First-principles data

r2SCAN+rVV10 predicts that the reaction ZrCp(NMe2)3 → Zr(C5H5)(NMe2)2* + NMe2* (dissociative adsorption) on clean α-quartz SiO2(0001) terminated with Si–O–Si bridges (simulation cell of area 1.44 nm²) (remark: another bond may react more easily; may be largely strain; one edge is a state of the slab's back) has a calculated gap of the thin slab with its surface states (with the products adsorbed) of 3.33 eV.